Simulation summary

At the r2SCAN+SOC level, a zinc atom occupying a platinum lattice site (ZnPt) in Al4Pt3Rh (space group R3) (1 of 12 replaced) (remark: doubtful: it includes the strain energy of another functional's geometry) shows a substitution energy of 1.19 eV. According to SevenNet-0 (machine-learned potential), Si substituting for Ga (next to 4 Sb) in InGa3P2Sb2 (space group P-4m2) (1 in 12) has a substitution energy of 0.74 eV. According to r2SCAN meta-GGA, a chlorine atom occupying a selenium lattice site (ClSe) (site 1 of 3) in Bi3AsSe3 (space group P21/m) (1 of 12 replaced) (remark: doubtful: the cells may differ in a second way, such as a distortion that only some of them made, so their differences needn't come from the stated change) has a substitution energy of -0.71 eV. According to r2SCAN meta-GGA, an iridium atom occupying a platinum lattice site (IrPt) in SnPtLaLi (space group F-43m) (1 of 8 replaced) has a substitution energy of 1.26 eV. According to GGA-PBEsol, an aluminum atom occupying a silicon lattice site (AlSi) (site 3 of 3) in Ge5Si3C6 (space group Cm) (1 of 9 replaced) has a substitution energy of 0.25 eV. According to HSE06 hybrid DFT, an indium atom occupying a cadmium lattice site (InCd) (next to 2 S and 2 Se) in ZnCd5S4Se2 (space group Pmm2) (1 of 20 replaced) has a substitution energy of 1.15 eV. At the DFT-LDA level, Te substituting for Hf in cotunnite HfO2 (space group Pnma) (1 in 8) (remark: doubtful: it includes the strain energy of another functional's geometry) shows a substitution energy of 8.58 eV. At the r2SCAN meta-GGA level, a gadolinium atom occupying a strontium lattice site (GdSr) (4-fold site) in HfSrO3 (space group Cmcm) (1 of 8 replaced) shows a substitution energy of 1.50 eV. According to GGA-PBEsol, a copper atom occupying a rhodium lattice site (CuRh) in SnRhZr6 (space group Pm-3) (1 of 4 replaced) has a substitution energy of 1.19 eV. At the r2SCAN meta-GGA level, a silicon atom occupying an antimony lattice site (SiSb) (site 2 of 4) in ZnFe3Sb8 (space group P2/m) (1 of 16 replaced) (remark: doubtful) shows a substitution energy of 0.67 eV. At the DFT-LDA level, a fluorine atom occupying an oxygen lattice site (FO) (2-fold site) in Rh2HgPdO6 (space group Cmmm) (1 of 18 replaced) (remark: doubtful: it includes the strain energy of another functional's geometry) shows a substitution energy of -1.09 eV. At the r2SCAN+D3(BJ)+SOC level, a palladium atom occupying a niobium lattice site (PdNb) in CrB-type NbB (space group Cmcm) (1 of 14 replaced) shows a substitution energy of 2.72 eV. At the r2SCAN+D3(BJ) level, a vanadium atom occupying a bismuth lattice site (3-fold site) in laitakarite (Bi4Se3) (1 of 16 replaced) shows a substitution energy of 1.72 eV. According to PET-OMat-S (machine-learned potential), Mn substituting for Fe (next to 1 Co, 10 Fe and 3 Pd) in Fe6CoPd (space group R-3m) (1 in 24) has a substitution energy of 0.09 eV. At the SevenNet-l3i5 (machine-learned potential) level, Mg substituting for Sc (site 2 of 3) in Sc5Si6 (space group P2/m) (1 in 20) shows a substitution energy of 1.67 eV. According to BEEF-vdW, Cu substituting for Rh in MgZrRh (space group Pnma) (1 in 8) (remark: doubtful: it includes the strain energy of another functional's geometry) has a substitution energy of 1.39 eV. According to GGA-PBEsol, a hafnium atom occupying a uranium lattice site (HfU) in ReUB4 (space group Cmmm) (1 of 4 replaced) has a substitution energy of -0.13 eV. According to HSE06 hybrid DFT, Sn substituting for Ta in TaNb2Ge6 (space group C222) (1 in 4) has a substitution energy of 4.48 eV. According to GGA-PBEsol, Si substituting for Ga in Au2Ga2Sn (space group P63/mmc) (1 in 12) has a substitution energy of 0.48 eV. At the vdW-DF2 level, a zinc atom occupying a selenium lattice site (ZnSe) in β-InSe (space group P63/mmc) (1 of 16 replaced) (remark: doubtful: it includes the strain energy of another functional's geometry) shows a substitution energy of 1.98 eV. According to r2SCAN+D3(BJ)-ATM, a tellurium atom occupying a selenium lattice site (TeSe) in Sc4As3Se (space group Cmmm) (1 of 4 replaced) has a substitution energy of 1.33 eV. According to GGA-PBEsol, a rhodium atom occupying a ruthenium lattice site (RhRu) in Ni4RuTa (space group F-43m) (1 of 4 replaced) has a substitution energy of -0.61 eV. At the vdW-DF-cx level, Fe substituting for Ni in SrNiGe3 (space group I4mm) (1 in 5) (remark: doubtful: it includes the strain energy of another functional's geometry) shows a substitution energy of 0.77 eV. According to GGA-PBEsol, a gadolinium atom occupying a titanium lattice site (GdTi) (site 2 of 2) in D024 Pd3Ti (space group P63/mmc) (1 of 12 replaced) has a substitution energy of -0.64 eV. At the MACE-MPA-0 (machine-learned potential) level, an oxygen atom occupying a nitrogen lattice site (ON) (next to 1 Ga and 3 In) in GaInN2 (space group R3m) (1 of 14 replaced) shows a substitution energy of -2.92 eV. At the r2SCAN meta-GGA level, an arsenic atom occupying a phosphorus lattice site (AsP) (site 1 of 2) in NaP2SbS6 (space group P21) (1 of 8 replaced) shows a substitution energy of 0.97 eV. At the r2SCAN meta-GGA level, an arsenic atom occupying a germanium lattice site (AsGe) (site 1 of 3) in SnGe7 (space group R3) (1 of 28 replaced) shows a substitution energy of -0.03 eV. According to HSE06 hybrid DFT, a mercury atom occupying a zinc lattice site (HgZn) in ZnAs2 (space group P43212) (1 of 16 replaced) has a substitution energy of 0.80 eV. According to GGA-PBEsol, an arsenic atom occupying a selenium lattice site (AsSe) (site 2 of 3) in Zn6SSe5 (space group Pmm2) (1 of 10 replaced) has a substitution energy of 1.99 eV. According to GGA-PBEsol, a platinum atom occupying a ruthenium lattice site (PtRu) (next to 6 Ru and 8 Ti) in Ru3Ti2Sc (space group P4/mmm) (1 of 12 replaced) has a substitution energy of -0.70 eV. At the HSE06+D3(BJ) level, Ge substituting for N in AgNCO (space group P21/m) (1 in 8) (remark: doubtful: it includes the strain energy of another functional's geometry) shows a substitution energy of 2.67 eV. At the r2SCAN meta-GGA level, a hafnium atom occupying a bismuth lattice site (HfBi) in BiLiO3 (space group R3c) (1 of 8 replaced) shows a substitution energy of -6.73 eV.